Simulation summary

Q: What does DFT (r2SCAN) give for Pd migration by the interstitial mechanism in Ti2N (P42/mnm)?
A: The magnetic moment of Pd (in the lowest state) is 0 μB, the relaxation volume (in the lowest state) is 14.6 Å³, the shortest Pd-Ti distance (in the lowest state) is 2.31 Å and the shortest Pd-N distance (in the lowest state) is 2.65 Å.